First-principles data

formula, system, method, remark, result
(CH3)3CNH2(ads) → CH3C(CH2)(CH3)NH2(ads) + H(ads) on Ir(111) at a Cl precoverage of 6.8 nm⁻², lateral cell area: 1.03 nm², r2SCAN+rVV10//rev-vdW-DF2, the same calculation in rev-vdW-DF2 missed its lab check on clean surfaces' barriers, "reaction barrier measured from the adsorbed reactant 0.59 eV; transition-state destabilisation relative to the clean surface, both energies referenced to the gas (positive = less stable) 0.25 eV"
reaction Al(N(CH3)2)2(Me-amd)* → Al(N(CH3)2)(Me-amd)* + N(CH3)2* on Al-terminated Ni2Al3(10-11), "Me-amd: N,N'-dimethylacetamidinate", optB88-vdW//rev-vdW-DF2, "the same calculation in rev-vdW-DF2 missed its lab check; the barrier may be far too high, as the path may not begin at the reactant's lowest pose", "reaction barrier measured from the adsorbed reactant 0.93 eV; transition-state level on the energy profile, with the gas-phase reactant as zero -2.40 eV"
reaction Co(acac)2* → Co(CH3C(O)CHC(CH2)O)(acac)* + H* on Si-terminated CoSi2(111) precovered with 2.7 N(CH3)2 per nm², "1.49 nm² cell, acac: acetylacetonate", r2SCAN+rVV10//rev-vdW-DF2, "the same calculation in rev-vdW-DF2 missed its lab check on clean surfaces' barriers; may be bound too weakly, as this method favours another spin", "reaction barrier measured from the adsorbed reactant 0.82 eV; transition-state level on the energy profile, with the gas-phase reactant as zero -0.53 eV; transition-state destabilisation relative to the clean surface, both energies referenced to the gas (positive = less stable) 0.95 eV"
the reaction SiH2I2* → SiHI2* + H* on Si/Ti-terminated C54-TiSi2(131) (axes a < b < c), -, RPBE//rev-vdW-DF2, an adsorbate has partly split; it probably has a faster way to split, reaction barrier measured from the adsorbed reactant 0.37 eV
reaction Al(Me-amd)(C2H5)2* → Al(Me-amd)(C2H5)* + C2H5* on Al-terminated NiAl(100), "Me-amd: N,N'-dimethylacetamidinate", r2SCAN+rVV10//rev-vdW-DF2, the same calculation in rev-vdW-DF2 missed its lab check; a bond is so stretched that an adsorbate may be little more than its pieces, reaction barrier measured from the adsorbed reactant 0.56 eV
reaction Sc(Me-amd)Cp2* → Sc(Me-amd)(Cp)* + (Cp)* on Al/Sc-terminated Al3Sc(111) precovered with 15.3 Al per nm², "2.03 nm² cell, Me-amd: N,N'-dimethylacetamidinate", rev-vdW-DF2, "this method missed its lab check on clean surfaces' barriers; the surface itself rearranges; the layer rearranges into a higher form than its reference, and a lower one may exist; the path may rise further; only an estimate, as no saddle converged", "reaction barrier measured from the adsorbed reactant 0.85 eV; transition-state level on the energy profile, with the gas-phase reactant as zero -0.12 eV"
N2O* → NO* + N* on Ru(0001) precovered with 1.3 hfac nm⁻², "1.59 nm² cell, hfac: hexafluoroacetylacetonate", RPBE//rev-vdW-DF2, -, "reaction barrier measured from the adsorbed reactant 0.08 eV; E_a,rev (from separately adsorbed products) 2.45 eV; transition-state level on the energy profile, with the gas-phase reactant as zero -0.03 eV"
dissociation of adsorbed Al(CH3)3 into adsorbed Al(CH3)2 and adsorbed CH3 on Mo(110) bearing 2.3 acetylacetonate ligands per nm², "1.75 nm² cell, acac: acetylacetonate", RPBE//rev-vdW-DF2, "the layer has a lower arrangement that the search missed; the reactant is unbound in this method, so this means little", reaction barrier measured from the adsorbed reactant 0.38 eV
the reaction CHC(CF3)O* → CC(CF3)O* + H* on Rh(100), -, rev-vdW-DF2, this method missed its lab check, reaction barrier measured from the adsorbed reactant 0.87 eV
*MoCl2 → *MoCl + *Cl on Mo5Si3(110) (Si-terminated), -, r2SCAN+rVV10//rev-vdW-DF2, "the same calculation in rev-vdW-DF2 missed its lab check; the barrier may be too low, as DFT didn't follow the whole path", reaction barrier measured from the adsorbed reactant 1.38 eV
reaction Hf(CH3O)(MeCp)2(NH)* → Hf(MeCp)2(NH)* + CH3O* on Hf/N-terminated HfN(100), -, RPBE//rev-vdW-DF2, "the barrier may be too low, as DFT didn't follow the whole path", reaction barrier measured from the adsorbed reactant 0.38 eV
"SiH2I2* → SiH2I* + I* step on Ni-terminated δ-Ni2Si(100), indexed with b < a < c, at an Si precoverage of 13.4 nm⁻²", lateral cell area: 1.05 nm², r2SCAN+rVV10//rev-vdW-DF2, the same calculation in rev-vdW-DF2 missed its lab check on clean surfaces' barriers; the surface itself rearranges; the saddle is mainly another motion than the bond's breaking, "reaction barrier measured from the adsorbed reactant 0.24 eV; E_a,rev (from separately adsorbed products) 2.31 eV; transition-state level on the energy profile, with the gas-phase reactant as zero -0.40 eV"
"Si2Cl6(ads) → SiCl2SiCl3(ads) + Cl(ads) on Si-terminated tetragonal MoSi2(112), C6H6-precovered at 1.8 nm⁻²", lateral cell area: 1.65 nm², rev-vdW-DF2, this method missed its lab check on clean surfaces' barriers, "reaction barrier measured from the adsorbed reactant 0.63 eV; transition-state level on the energy profile, with the gas-phase reactant as zero -0.11 eV"
"SiCl4* dissociation to SiCl3* + Cl* over Si-precovered, Si-terminated NiSi2(111) (15.6 adatoms/nm²)", lateral cell area: 1.15 nm², RPBE//rev-vdW-DF2, "the reactant is unbound in this method, so this means little", reaction barrier measured from the adsorbed reactant 1.04 eV
the reaction Ru(tmm)(CO)3* → Ru(CH2C(CH)CH2)(CO)3* + H* on Al/Ru-terminated RuAl(110), tmm: trimethylenemethane, r2SCAN+rVV10//rev-vdW-DF2, the same calculation in rev-vdW-DF2 missed its lab check; a pose with a barely broken bond is lower; the slab's lower magnetic state isn't used, reaction barrier measured from the adsorbed reactant 0.23 eV
H loss from adsorbed Ni(CH2CHCH2)2 to give Ni(CH2CHCH2)(CH2CHCH)* and H* on the Ni/Si termination of NiSi(111) after preadsorption of 2.6 N(CH3)2/nm², lateral cell area: 1.16 nm², optB88-vdW//rev-vdW-DF2, "the same calculation in rev-vdW-DF2 missed its lab check on clean surfaces' barriers; the layer rearranges into a higher form than its reference, and a lower one may exist", reaction barrier measured from the adsorbed reactant 0.84 eV
cyclo[C(CH3)CH2CH2CH2CH2]* → cyclo[C(CH3)CH2CH2CH2CH]* + H* on the Al-terminated D0_23-ZrAl3(110) surface, -, rev-vdW-DF2, this method missed its lab check, reaction barrier measured from the adsorbed reactant 1.06 eV
"Si2H6(ads) → SiH3SiH2(ads) + H(ads) on Si-terminated NbSi2(10-12), N(CH3)2-precovered at 3.9 nm⁻²", lateral cell area: 1.53 nm², r2SCAN+rVV10//rev-vdW-DF2, "the same calculation in rev-vdW-DF2 missed its lab check on clean surfaces' barriers; the layer rearranges into a higher form than its reference, and a lower one may exist; an adsorbed state may be short-lived", reaction barrier measured from the adsorbed reactant 0.00 eV
Cl loss from MoCl5* to give MoCl4* and Cl* on the Si-terminated (110) facet of Mo3Si already carrying 14.8 H adatoms per nm², lateral cell area: 1.35 nm², RPBE//rev-vdW-DF2, "the layer rearranges into a higher form than its reference, and a lower one may exist; a lower path, on which other bonds change too, may exist", "reaction barrier measured from the adsorbed reactant 0.30 eV; transition-state destabilisation relative to the clean surface, both energies referenced to the gas (positive = less stable) 0.69 eV"
reaction C2H4* → 2 CH2* on Al/Cu-terminated θ-CuAl2(101), -, rev-vdW-DF2, this method missed its lab check; the saddle has no imaginary mode on a rigid slab, "reaction barrier measured from the adsorbed reactant 0.86 eV; transition-state level on the energy profile, with the gas-phase reactant as zero 0.35 eV"
reaction SiH2I2* → SiH2I* + I* on Si-terminated MnP-type RhSi(011) (axes b < a < c) precovered with 4.4 CH2CHCH2 per nm², lateral cell area: 1.58 nm², RPBE//rev-vdW-DF2, "the layer rearranges into a higher form than its reference, and a lower one may exist; a lower path may have been missed; the saddle is mainly another motion than the bond's breaking; the reactant is unbound in this method, so this means little", reaction barrier measured from the adsorbed reactant 3.53 eV
"cyclo[CH(SiCl3)CHCHCHCH]* → (Cp)* + SiCl3* over ZrSi2(021) with Si termination, indexed with c < a < b", -, rev-vdW-DF2, this method missed its lab check, "reaction barrier measured from the adsorbed reactant 1.61 eV; transition-state level on the energy profile, with the gas-phase reactant as zero 0.12 eV"
the reaction IrCl(CO)3* → Ir(CO)3* + Cl* on Si-terminated IrSi(011) (axes b < a < c) precovered with 7.6 CH3 per nm², 1.57 nm² cell, optB88-vdW//rev-vdW-DF2, "the same calculation in rev-vdW-DF2 missed its lab check on clean surfaces' barriers; an adsorbed state may be short-lived; the saddle has no imaginary mode on a rigid slab; the surface itself rearranges; the layer rearranges into a higher form than its reference, and a lower one may exist", reaction barrier measured from the adsorbed reactant 1.40 eV
dissociation step *Pt(C2H4)F5 → *PtF5 + *C2H4 on the (111) facet of Pt, -, optB88-vdW//rev-vdW-DF2, the same calculation in rev-vdW-DF2 missed its lab check, reaction barrier measured from the adsorbed reactant 1.34 eV
reaction SiHCl3* → SiHCl2* + Cl* on Si-terminated PtSi(011) (axes b < a < c) precovered with 3.8 CH2CHCH2 per nm², lateral cell area: 1.58 nm², optB88-vdW//rev-vdW-DF2, "the same calculation in rev-vdW-DF2 missed its lab check on clean surfaces' barriers; the barrier may be too high, as the path starts above the reactants' lowest state; the layer rearranges into a higher form than its reference, and a lower one may exist; DFT didn't follow the whole path", "reaction barrier measured from the adsorbed reactant 1.40 eV; E_a,rev (from separately adsorbed products) 2.45 eV; transition-state level on the energy profile, with the gas-phase reactant as zero 0.80 eV"
cleavage of CH3C* into CH2C* and H* on Al/Cu-terminated η2-CuAl(001) (setting with b shortest and a longest), -, r2SCAN+rVV10//rev-vdW-DF2, the same calculation in rev-vdW-DF2 missed its lab check, reaction barrier measured from the adsorbed reactant 1.32 eV
reaction CoCp2* → Co(Cp)* + (Cp)* on Co/Si-terminated CoSi(100), -, optB88-vdW//rev-vdW-DF2, "the same calculation in rev-vdW-DF2 missed its lab check; the path may rise further; only an estimate, as no saddle converged", "reaction barrier measured from the adsorbed reactant 1.21 eV; transition-state level on the energy profile, with the gas-phase reactant as zero -0.20 eV"
the reaction HF* → F* + H* on Al/Ir-terminated IrAl(110) precovered with 11.7 F per nm², 1.02 nm² cell, RPBE//rev-vdW-DF2, "the surface itself rearranges; the layer rearranges into a lower form than its reference; the layer has a lower arrangement that the search missed; counts from the reactant's rearranged layer; the top may be too high, as its layer is in a higher form than the reactant's; may include a further rebuilding of the surface", reaction barrier measured from the adsorbed reactant 0.71 eV
CH3CH2I(a) → CH2CH2I(a) + H(a) on the Co(0001) facet, -, RPBE//rev-vdW-DF2, "the path may rise further; only an estimate, as no saddle converged; a reactant or product has no intact minimum; further bonds break past the saddle", "reaction barrier measured from the adsorbed reactant 0.42 eV; transition-state level on the energy profile, with the gas-phase reactant as zero 0.27 eV"